Calculated properties

Crystal; Space group; Functional; Remark; Largest lasting moment of a d shell in the paramagnet [μB]; Largest instantaneous moment of a d shell [μB]
SrFeO2Cl; C2/m; PBEsol+DMFT; not the ground state; 4.709; 4.736